Simulation summary

Formula & Space group & Case & Functional & Remark & Result \\
\hline
BiSbTe$_{3}$ & P2/m & substitutional Mg on the Sb site (MgSb), ordered alloy, chemical potentials referenced to the elemental phases & rev-vdW-DF2 with HSE06 band edges & an unsure finite-size correction; not checked against measurements & defect formation energy at mid-gap -1.38 eV; most stable charge state with the Fermi level at midgap -1 e \\
ordered In$_{0.125}$Al$_{0.875}$N & Cm & substitutional vanadium on the In site, ordered alloy, chemical potentials referenced to the elemental phases & HSE06 hybrid DFT & a hybrid suits this metal reservoir poorly; not checked against measurements & defect formation energy at mid-gap -2.51 eV; most stable charge state with the Fermi level at midgap 1 e; defect formation energy ΔH$_{D}$,q (q = +2, E$_{F}$ = E$_{V}$) -6.10 eV; defect formation energy ΔH$_{D}$,q (q = +1, E$_{F}$ = E$_{V}$) -4.78 eV; defect formation energy ΔH$_{D}$,q (q = 0, E$_{F}$ = E$_{V}$) -2.48 eV \\
rock-salt lead selenide & Fm-3m & substitutional Cl on the Se site (ClSe), chemical potentials referenced to the elemental phases & rev-vdW-DF2 with HSE06 band edges & not checked against measurements & defect formation energy at mid-gap -0.88 eV; most stable charge state with the Fermi level at midgap 1 e \\
In3AlAs4 & P-43m & Rh on In's site, an ordered alloy, with the pure elements as reservoirs & r2SCAN+rVV10 with HSE06 band edges & not checked against measurements & defect formation energy at mid-gap 1.89 eV; most stable charge state with the Fermi level at midgap 0.00 e \\
ordered GeSe$_{0.75}$S$_{0.25}$ & P-1 & substitutional Cu on the Ge site (CuGe), ordered alloy, site 2i, nearest neighbors S ×1 and Se ×2, mean distance 2.53 Å, μ set to pure-element values & HSE06 hybrid DFT & not checked against measurements & defect formation energy at mid-gap -0.15 eV \\
cubic lanthanum oxide & Ia-3 & substitutional Ca on the La site (CaLa), Wyckoff 24d, CN = 6 (O), d$_{avg}$ = 2.45 Å, μ$_{i}$ = μ$_{i}$(elemental phase) & r2SCAN with HSE06 band edges & not checked against measurements & defect formation energy at mid-gap 2.34 eV; most stable charge state with the Fermi level at midgap -1 e \\
rhombohedral perovskite lanthanum aluminate & - & substitutional Gd on the Al site (GdAl), chemical potentials referenced to the elemental phases & rev-vdW-DF2 with HSE06 band edges & not converged with the cell's size; the guest's 4f shell is frozen; not checked against measurements & defect formation energy at mid-gap 3.05 eV; most stable charge state with the Fermi level at midgap 0.00 e \\
YAG (YAG) & - & substitutional Re on the Al site (ReAl), substitutional 16a site bonded to 6 O, mean bond length at the site 1.92 Å, atoms exchanged with the pure elemental phases & HSE06 hybrid DFT & a hybrid suits this metal reservoir poorly; not checked against measurements & defect formation energy at mid-gap 5.09 eV; most stable charge state with the Fermi level at midgap 1 e; defect formation energy ΔH$_{D}$,q (q = +4, E$_{F}$ = E$_{V}$) -2.00 eV; defect formation energy ΔH$_{D}$,q (q = +3, E$_{F}$ = E$_{V}$) -1.58 eV; defect formation energy ΔH$_{D}$,q (q = +2, E$_{F}$ = E$_{V}$) -0.20 eV; defect formation energy ΔH$_{D}$,q (q = +1, E$_{F}$ = E$_{V}$) 1.94 eV \\
ordered Ga$_{0.125}$Al$_{0.875}$N & Cm & substitutional Sc on the Al site (ScAl), chemically ordered alloy, 2a site, 4 N neighbors, mean bond length 1.90 Å, elemental reservoirs & HSE06 hybrid DFT & a hybrid suits this metal reservoir poorly; not checked against measurements & defect formation energy at mid-gap 0.02 eV; most stable charge state with the Fermi level at midgap 0.00 e; defect formation energy ΔH$_{D}$,q (q = 0, E$_{F}$ = E$_{V}$) 0.02 eV \\
ordered Ga$_{0.5}$Al$_{0.5}$Sb & P-4m2 & substitutional Fe on the Al site (FeAl), ordered alloy, chemical potentials referenced to the elemental phases & r2SCAN+rVV10 with HSE06 band edges & not checked against measurements & defect formation energy at mid-gap 1.77 eV; most stable charge state with the Fermi level at midgap -1 e \\
zinc-blende ZnS & F-43m & substitutional I on the S site (IS), chemical potentials referenced to the elemental phases & rev-vdW-DF2 with HSE06 band edges & not converged with the cell's size; not checked against measurements & defect formation energy at mid-gap 1.50 eV; most stable charge state with the Fermi level at midgap 1 e \\
ordered Ga$_{0.25}$Al$_{0.75}$P & P-43m & Ar interstitial defect ($\mathrm{Ar_{i}}$), ordered alloy, chemical potentials referenced to the elemental phases & r2SCAN with HSE06 band edges & a lower state may be missing; not checked against measurements & defect formation energy at mid-gap 5.59 eV; most stable charge state with the Fermi level at midgap 0.00 e \\
ordered Hf$_{0.5}$Zr$_{0.5}$O$_{2}$ & Cmmm & substitutional Ce on the Hf site (CeHf), chemical potentials referenced to the elemental phases & r2SCAN with HSE06 band edges & not checked against measurements & defect formation energy at mid-gap 0.98 eV; most stable charge state with the Fermi level at midgap 0.00 e \\
ordered AlSb$_{0.75}$As$_{0.25}$ & P-43m & substitutional Gd on the Al site (GdAl), ordered alloy, chemical potentials referenced to the elemental phases & r2SCAN+rVV10 with HSE06 band edges & the guest's 4f shell is frozen; not checked against measurements & defect formation energy at mid-gap -0.27 eV; most stable charge state with the Fermi level at midgap 0.00 e \\
ordered Ga$_{0.75}$Al$_{0.25}$P & P-43m & substitutional Si on the Al site (SiAl), ordered alloy, chemical potentials referenced to the elemental phases & rev-vdW-DF2 with HSE06 band edges & not checked against measurements & defect formation energy at mid-gap 1.18 eV; most stable charge state with the Fermi level at midgap 1 e \\
gallium antimonide & - & substitutional Bi on the Ga site (BiGa), chemical potentials referenced to the elemental phases & HSE06 hybrid DFT & an unsure finite-size correction; not checked against measurements & defect formation energy at mid-gap 2.11 eV; most stable charge state with the Fermi level at midgap 1 e; defect formation energy ΔH$_{D}$,q (q = +2, E$_{F}$ = E$_{V}$) 1.59 eV; defect formation energy ΔH$_{D}$,q (q = +1, E$_{F}$ = E$_{V}$) 1.67 eV; defect formation energy ΔH$_{D}$,q (q = 0, E$_{F}$ = E$_{V}$) 2.17 eV \\
Al8SbAs7 & F-43m & Si on Al's site, an ordered alloy, on the 16e site with 3 As + 1 Sb neighbours at a mean 2.49 Å, with the pure elements as reservoirs & r2SCAN with HSE06 band edges & not checked against measurements & defect formation energy at mid-gap 1.08 eV; most stable charge state with the Fermi level at midgap 1 e \\
orthorhombic germanium selenide & - & substitutional Au on the Ge site (AuGe), chemical potentials referenced to the elemental phases & HSE06 hybrid DFT & not checked against measurements & defect formation energy at mid-gap 0.68 eV; most stable charge state with the Fermi level at midgap -1 e; defect formation energy ΔH$_{D}$,q (q = 0, E$_{F}$ = E$_{V}$) 1.23 eV; defect formation energy ΔH$_{D}$,q (q = -1, E$_{F}$ = E$_{V}$) 1.36 eV; defect formation energy ΔH$_{D}$,q (q = -3, E$_{F}$ = E$_{V}$) 3.89 eV \\
ordered Sc$_{0.125}$Al$_{0.875}$N & Cm & substitutional Ba on the Al site (BaAl), chemically ordered alloy, 2a site, 4 N neighbors, mean bond length 1.91 Å, elemental reservoirs & rev-vdW-DF2 with HSE06 band edges & not converged with the cell's size; not checked against measurements & defect formation energy at mid-gap 5.36 eV; most stable charge state with the Fermi level at midgap -1 e \\
zinc-blende CdTe & F-43m & interstitial Zn, with the pure elements as reservoirs & rev-vdW-DF2 with HSE06 band edges & a lower state may be missing; not checked against measurements & defect formation energy at mid-gap 1.01 eV; most stable charge state with the Fermi level at midgap 2 e \\
zinc orthostannate & P4$_{1}$22 & substitutional Si on the Sn site (SiSn), chemical potentials referenced to the elemental phases & HSE06 hybrid DFT & not checked against measurements & defect formation energy at mid-gap -2.75 eV; most stable charge state with the Fermi level at midgap 0.00 e; defect formation energy ΔH$_{D}$,q (q = 0, E$_{F}$ = E$_{V}$) -2.75 eV \\
Zn4SeS3 & P-43m & Te on Se's site, an ordered alloy, with the pure elements as reservoirs & rev-vdW-DF2 with HSE06 band edges & not checked against measurements & defect formation energy at mid-gap 0.95 eV; most stable charge state with the Fermi level at midgap 0.00 e \\
tetragonal barium titanate & P4mm & substitutional Be on the Ti site (BeTi), chemical potentials referenced to the elemental phases & rev-vdW-DF2 with HSE06 band edges & the perfect host is probably unstable at 0 K; not checked against measurements & defect formation energy at mid-gap 5.01 eV; most stable charge state with the Fermi level at midgap -2 e \\
Mg3CdTe4 & P-43m & P on Mg's site, an ordered alloy, with the pure elements as reservoirs & HSE06 hybrid DFT & not checked against measurements & defect formation energy at mid-gap 4.20 eV; most stable charge state with the Fermi level at midgap 1 e; defect formation energy ΔH$_{D}$,q (q = +2, E$_{F}$ = E$_{V}$) 2.51 eV; defect formation energy ΔH$_{D}$,q (q = +1, E$_{F}$ = E$_{V}$) 2.82 eV; defect formation energy ΔH$_{D}$,q (q = 0, E$_{F}$ = E$_{V}$) 4.37 eV; defect formation energy ΔH$_{D}$,q (q = -1, E$_{F}$ = E$_{V}$) 6.30 eV \\
InAlP2 & P-4m2 & Ge on P's site, with the pure elements as reservoirs & r2SCAN with HSE06 band edges & not checked against measurements & defect formation energy at mid-gap 1.71 eV; most stable charge state with the Fermi level at midgap -1 e \\
MgZn7Se8 & F-43m & N on Se's site, an ordered alloy, on the 16e site with 3 Zn + 1 Mg neighbours at a mean 2.47 Å, with the pure elements as reservoirs & HSE06 hybrid DFT & not checked against measurements & defect formation energy at mid-gap 2.54 eV; most stable charge state with the Fermi level at midgap -1 e; defect formation energy ΔH$_{D}$,q (q = -1, E$_{F}$ = E$_{V}$) 3.78 eV \\
ordered In$_{0.25}$Al$_{0.75}$As & P-43m & substitutional Cr on the Al site (CrAl), ordered alloy, chemical potentials referenced to the elemental phases & HSE06 hybrid DFT & a hybrid suits this metal reservoir poorly; not checked against measurements & defect formation energy at mid-gap 1.53 eV; most stable charge state with the Fermi level at midgap -1 e; defect formation energy ΔH$_{D}$,q (q = +1, E$_{F}$ = E$_{V}$) 1.57 eV; defect formation energy ΔH$_{D}$,q (q = 0, E$_{F}$ = E$_{V}$) 1.65 eV; defect formation energy ΔH$_{D}$,q (q = -1, E$_{F}$ = E$_{V}$) 2.60 eV; defect formation energy ΔH$_{D}$,q (q = -2, E$_{F}$ = E$_{V}$) 4.62 eV \\
rhombohedral aluminum fluoride & - & substitutional Pb on the Al site (PbAl), chemical potentials referenced to the elemental phases & r2SCAN with HSE06 band edges & not converged with the cell's size; not checked against measurements & defect formation energy at mid-gap 8.60 eV; most stable charge state with the Fermi level at midgap -1 e \\
rhombohedral antimony telluride & - & substitutional Ca on the Sb site (CaSb), chemical potentials referenced to the elemental phases & rev-vdW-DF2 with HSE06 band edges & an unsure finite-size correction; not checked against measurements & defect formation energy at mid-gap -2.94 eV; most stable charge state with the Fermi level at midgap -1 e \\
2H-molybdenum ditelluride & - & substitutional F on the Te site (FTe), chemical potentials referenced to the elemental phases & rev-vdW-DF2 with HSE06 band edges & not checked against measurements & defect formation energy at mid-gap -1.08 eV; most stable charge state with the Fermi level at midgap 1 e \\
cubic strontium titanate & Pm-3m & substitutional Au on the Ti site (AuTi), chemical potentials referenced to the elemental phases & rev-vdW-DF2 with HSE06 band edges & not checked against measurements & defect formation energy at mid-gap 10.76 eV; most stable charge state with the Fermi level at midgap 1 e \\
InAl3P4 & P-43m & Mg on Al's site, an ordered alloy, with the pure elements as reservoirs & HSE06 hybrid DFT & not checked against measurements & defect formation energy at mid-gap 0.60 eV; most stable charge state with the Fermi level at midgap -1 e; defect formation energy ΔH$_{D}$,q (q = -1, E$_{F}$ = E$_{V}$) 1.81 eV \\